transition-state theory on r²SCAN+rVV10 predicts that the reaction O-H* + HfI4 → O-HfI3* + HI at a full inhibitor layer of butylphosphonic acid (bound by BuPO3H2 + OH* → PC4H10O3* + H2O; 3.4 per nm²), less one molecule per cell, on amorphous SiO₂ with 4.1 OH/nm² (1.45 nm² cell, gas at 10 Pa) (remark: not checked against measurements; an unconfirmed saddle; one patch of a glass that a learned potential made; the slab has a lower form; with estimated vibrations) has a lg(A/s⁻¹) for the forward reaction of the adsorbed reactant, T = 250 °C of 13.1 and a log10(k/s⁻¹) from the adsorbed state at 250 °C of -1.3.
transition-state theory on r²SCAN+rVV10 gives the reaction Hf(NEtMe)4 → Hf(NEtMe)3* + NEtMe* (Hf(NEtMe)4 = tetrakis(ethylmethylamido)hafnium) at a full inhibitor layer of butanal (bound by butanal → C4H7O* + ½ H2; 3.8 per nm²), less one molecule per cell, on Ru (0001), bare (1.57 nm² cell, gas at 10 Pa) (remark: not checked against measurements; with estimated vibrations) a lg(A/s⁻¹) for the forward reaction of the adsorbed reactant, T = 250 °C of 9.7 and a log10(k/s⁻¹) from the adsorbed state at 250 °C of -2.4.
transition-state theory on r²SCAN+rVV10 predicts that the reaction Hf(NEtMe)4 → HfC12H32N4(H)* (in which the surface's O-H bond parts, with what it took from the surface in brackets; Hf(NEtMe)4 = tetrakis(ethylmethylamido)hafnium) at a full inhibitor layer of bis(dimethylamino)dimethylsilane (bound by SiMe2(NMe2)2 + H* → SiC4H12N* + C2H7N; 1.7 per nm²), less one molecule per cell, on amorphous HfO₂ with 6.7 OH/nm² (1.19 nm² cell, gas at 10 Pa) (remark: not checked against measurements; crowded by its periodic images; one patch of a glass that a learned potential made; with estimated vibrations) has a lg(A/s⁻¹) for the forward reaction of the adsorbed reactant, T = 250 °C of 9.4 and a log10(k/s⁻¹) from the adsorbed state at 250 °C of 9.4.
transition-state theory on r²SCAN+rVV10 predicts that the reaction Hf(OtBu)4 → Hf(OtBu)3* + OtBu* (Hf(OtBu)4 = tetrakis(tert-butoxo)hafnium) at a full inhibitor layer of ethanol (bound by EtOH → C2H5O* + ½ H2; 6.7 per nm²) on bare W(110) (1.48 nm² cell, gas at 10 Pa) (remark: not checked against measurements; from a constrained structure, not a true saddle; with estimated vibrations) has a lg(A/s⁻¹) for the forward reaction of the adsorbed reactant, T = 250 °C of 9.8 and a log10(k/s⁻¹) from the adsorbed state at 250 °C of -56.2.